First-principles data

Cu3Sn2 (space group C2/m); GGA-PBEsol; energy of formation 0.1 eV per atom
Sn$_{3}$Si$_{3}$N$_{8}$ (space group No. 166); GGA-PBEsol; mean electron mass 0.21 electron masses
BaPdO3 (space group P63mc), +2.4% uniaxial strain along [11-20]; r²SCAN; static permittivity 15
I4BrCl (space group P1); PET-OMAD-S+D3(BJ) (machine-learned potential); shear modulus (Hill average) 5.99 GPa; Young's modulus (Hill average) 15.50 GPa; highest zone-centre vibration of the computed cell 300.3 cm⁻¹; energy of mixing from I2Br and I2Cl in the P1 structure 1.071 meV/atom; Poisson's ratio (Hill average) 0.293